r2SCAN + Boltzmann transport with a constant mean free path run on SrMgIn3 [#119], relaxed using the r2SCAN functional (remark: this method missed its lab check; the bands' parts of the mean Hall coefficient nearly cancel, so unequal scattering could change even its sign; so anisotropic that a polycrystal's value can lie far from the mean) finished: ordinary weak-field Hall coefficient at 295 K (negative if electron-like) (field along a) = 0.258 ×10⁻¹⁰ m³/C, ordinary weak-field Hall coefficient at 295 K (negative if electron-like) (field along c) = -0.465 ×10⁻¹⁰ m³/C, ordinary weak-field Hall coefficient at 295 K (negative if electron-like) (averaged over directions) = 0.017 ×10⁻¹⁰ m³/C
r2SCAN+rVV10 on r2SCAN geometries run on interstitial Mg atom in low-density a-SiO2, net charge +1, Fermi energy at midgap, cell average over ground-state sites (remark: not checked against measurements; the glass is a bond-switching model) finished: solution energy (against bulk Mg) = 0.61 eV, solution energy (against a free Mg atom) = -1.20 eV
PBE0-D3(BJ) on r2SCAN+rVV10 geometries run on low-k organosilicate glass (SiCOH) with a 2:3 CH3:Si ratio (Si27C18O45H54 supercell), reaction Si-CH3 + H2O → Si-OH + CH4 of one molecule with one Si-CH3 bond, single site chosen for a low-energy product: bond length 1.84 Å, Si under attack with 3 O and 1 C neighbors, departing C with 3 H and 1 Si neighbors and angles to the bond of 107°, 112° and 113° (remark: the glass is a bond-switching model) finished: calculated gap of the cell at Γ (before the molecule comes) = 7.91 eV, calculated gap of the cell at Γ (with the molecule beside it, before it reacts) = 7.94 eV, calculated gap of the cell at Γ (at the transition state) = 7.49 eV, calculated gap of the cell at Γ (in the product) = 7.92 eV
rev-vdW-DF2 run on the reaction AlF2* → AlF* + F* on Al/Rh-terminated RhAl(110) (remark: this method puts whole depositions too far uphill) finished: reaction energy (each species adsorbed separately) = 0.68 eV